First-principles data

| crystal | case | theory | length of the new Co-O bond in the product [Å] | length of the new C-Hf bond in the product [Å] |
|---|---|---|---|---|
| bare HfO2(-111) in the monoclinic phase | reaction CCTBA → CO* + C11H10Co2O5* (dissociative adsorption), surface cell area 1.31 nm² | r²SCAN+rVV10 | 2.13 | 2.51 |